{"formula": "Y5Au2Si2", "sg": "Cmce", "xc": "r²SCAN", "magnetic moment [μB/atom]": 0.0}
{"formula": "Pd7Te", "sg": "Fm-3m", "xc": "PBEsol", "magnetic moment [μB/atom]": 0.0}
{"formula": "K4Nb3O10", "sg": "I4/mmm", "xc": "r²SCAN", "remark": "the magnetic order is undecided", "magnetic moment [μB/atom]": 0.1}
{"formula": "CeRu2B2", "sg": "Fddd", "xc": "r²SCAN", "magnetic moment [μB/atom]": 0.0}
{"formula": "Mn2NbS6", "sg": "C2/m", "xc": "r2SCAN+rVV10", "remark": "the magnetic order is undecided", "magnetic moment [μB/atom]": 0.0}
{"formula": "BaSrLa4O8", "sg": "Pmc21", "xc": "r²SCAN", "magnetic moment [μB/atom]": 0.0}
{"formula": "lead metagermanate", "sg": "R-3", "xc": "r²SCAN", "magnetic moment [μB/atom]": 0.0}
{"formula": "Au2Ge", "sg": "Pbcn", "xc": "r²SCAN", "magnetic moment [μB/atom]": 0.0}
{"formula": "NbSiSb", "sg": "P4/nmm", "xc": "r²SCAN", "magnetic moment [μB/atom]": 0.0}
{"formula": "RaFe2(PO4)2", "sg": "P2_1/c", "xc": "r2SCAN+U", "magnetic moment [μB/atom]": 0.0}
{"formula": "AgSn2Te3", "sg": "Immm", "xc": "r2SCAN+rVV10", "magnetic moment [μB/atom]": 0.0}
{"formula": "CoTa2O6", "sg": "P42/mnm", "xc": "r2SCAN+U", "magnetic moment [μB/atom]": 0.0}